Calculated properties

Q: What does r2SCAN+rVV10 give for MeCHO adsorbed on Si(100)-(2×1), with one Cl on each dimer atom (coverage 0.85 per nm², intact) (remark: at best metastable, as a reacted form is lower in r2SCAN+rVV10)?
A: The shortest nonbonded distance from adsorbate O to surface Cl is 3.22 Å, the largest change in C-O bond length on adsorption is 0.002 Å, the largest change in C-C bond length on adsorption is -0.001 Å and the largest change in C-H bond length on adsorption is 0.001 Å.